| Crystal | Symmetry | System | Theory | Remark | Result | measured |
|---|---|---|---|---|---|---|
| ordered Sn0.5Ge0.5Se2 | C2/m | ε_biax = -1.5% in the (100) plane | rVV10 | without LO-TO splitting | top zone-centre optical mode 239 1/cm | - |
| ordered Mg0.25Cd0.25Zn0.5Se | P-42m | - | HISS | - | calculated band gap 2.78 eV | - |
| ordered W0.8Mo0.2 | Fmmm | [010] axis strained uniaxially by +0.8% | r²SCAN | - | first-shell Mo bond distance (max.) 2.755 Å; mean strain normal to the load axis -0.226 % | - |
| Y2O2Te | I4/mmm | ε_biax = -0.8% in the (110) plane | GGA-PBEsol | without LO-TO splitting | top zone-centre optical mode 530 1/cm | - |
| ordered LaHf0.5Zr0.5NO2 | C2 | - | DD-RSH-CAM+SOC | - | calculated band gap 3.96 eV | - |
| ScAlN2 | P4/mmm | +3.6% biaxial strain in the (001) plane, other dimensions held | HSE | - | calculated band gap 1.93 eV | - |
| Sc3ZrN4 | Cmmm | - | MACE-MPA-0 (machine-learned potential) | - | volume per atom 11.6 Å³/atom | - |
| TaRuCoZn | F-43m | - | r²SCAN | - | lowest optical phonon frequency at Γ (imaginary shown as negative) 177.9 1/cm | - |
| ordered Zr0.5Ti0.5V5 | C2/m | - | MS1 | doubtful: it includes the strain energy of another functional's geometry | ΔEf 0.10 eV per atom | - |
| Mg2SiO4 | Fd-3m | - | r²SCAN | - | lowest optical phonon frequency at Γ (imaginary shown as negative) 209.7 1/cm; average electronic part of the relative permittivity 2.901; orientationally averaged refractive index in the long-wavelength limit 1.703; ne − no 0.000 | Mg2SiO4 (forsterite, Pnma): size of the birefringence = 0.035 (at 589 nm, gamma minus alpha); Mg2SiO4 (olivine): refractive index = 1.651 (at 589 nm, mean index) |
| HfTiSb | P4/nmm | - | r²SCAN | - | product of resistivity and electron mean free path along the c direction 31.48 10⁻¹⁶ Ω m² | - |
| alpha-AgAlO2 | - | - | PBEsol on HSE06 bands+SOC | - | isotropically averaged electron mobility μe at 300 K 103.0 cm²/Vs; electron mobility in the ab plane at 300 K 61.62 cm²/Vs; μn (∥ c, T = 300 K) 185.8 cm²/Vs; 300 K electron mobility averaged within the strain plane 61.62 cm²/Vs; electron mobility perpendicular to the strained plane at 300 K 185.8 cm²/Vs | - |
| Nb3IrPt2 | P4/mmm | - | GGA-PBEsol | - | bulk elastic modulus 263 GPa | - |
| V6SiAs | Pm-3 | - | GGA-PBEsol | - | bulk elastic modulus 210 GPa | - |
| ScAu4Zn3 | P4/mmm | - | HSE | - | calculated band gap 0.00 eV | - |
| BaAl2PbO6 | R-3 | - | HISS | - | lowest optical phonon frequency at Γ (imaginary shown as negative) 72.41 1/cm | - |
| Mg6IrRh2Cu3 | C2/m | pressurized to 6 GPa | r²SCAN | - | first-shell Mg bond distance (max.) 3.111 Å; volumetric strain -4.897 % | - |
| Zn2ScIn3O8 | R-3m | - | r²SCAN | without LO-TO splitting | top zone-centre optical mode 606 1/cm | - |
| Na6OTe2 | Fm-3m | - | DD-r2SCANH | - | calculated band gap 2.22 eV | - |
| LiBS2 | I-42d | - | vdW-DF2 | - | lowest optical phonon frequency at Γ (imaginary shown as negative) 167.6 1/cm | - |
| ordered Sn0.5Ge0.5 | Cm | - | GGA-PBEsol | doubtful: it relaxed to a cell whose proportions differ from the given one's by over 8% | volume per atom 28.5 Å³/atom | - |
| BaHgGa2Al | I-4m2 | - | optPBE-vdW | - | ΔEf -0.38 eV per atom | - |
| GaVO4 | Cmcm | on the lattice of AlVO4 | DFT-LDA | - | calculated band gap 3.18 eV | - |
| MnRu3Ga2 | P-3m1 | keeping the MnNi3Ga2 lattice | OFR2 | - | net magnetic moment μ 0.39 μB per atom | - |